Simulation summary

Task: estimate the RPBE//rev-vdW-DF2 result for SiHCl2 on NbSi2(10-12) with Si termination and an Cl precoverage of 9.1 per nm² (periodic surface cell of 1.53 square nanometres) (remark: the same calculation in rev-vdW-DF2 missed its lab check on clean surfaces; the surface itself rearranges; the layer rearranges into a higher form than its reference, and a lower one may exist; the layer has a lower arrangement that the search missed; the search may have missed a lower arrangement of the layer; may include a further rebuilding of the surface).
Answer: ΔE_form with HCl, SiH4 and H2 gases as the energy reference -0.48 eV

Q: What does DD-PBE0 give for an interstitial N2 molecule in amorphous In-Ga-Zn oxide (In:Ga:Zn = 5:1:6) (at a site beside a void where it rests at charge 0 as an N2 molecule, with N bonded to no metal, and N bonded to Zn at 2.44 Å, Fermi level at the conduction band minimum, against N2 gas) (remark: a learned potential made the glass; not checked against measurements; without dispersion; one site in one model; includes a lasting rearrangement of the glass)?
A: The formation energy at charge 0 is 1.44 eV.

Q: What does hybrid DFT (HSE06) give for a Si vacancy near the interface of a HfO2/SiO2 stack on Si(001) (1.7 Å into the Si from interface 1 (upper Si(001) face against SiO2), 4 Si-bonded site, EF at VBM(Si), Si reservoir) (remark: one site in one model; the defect moves or rebonds away from this site; not checked against measurements)?
A: The formation energy of the defect with charge q = +2 is 3.18 eV.

Q: What does rev-vdW-DF2 give for atomic O on mixed-terminated (Al/Co) CoAl(110) pre-dosed with 6.6 O per nm² (periodic surface cell of 0.91 square nanometres) (remark: this method missed its lab check on clean surfaces)?
A: The formation energy (reference species: H2O(g), H2(g)) is -0.94 eV and the adsorption energy difference from the bare surface (positive if weaker) is -0.17 eV.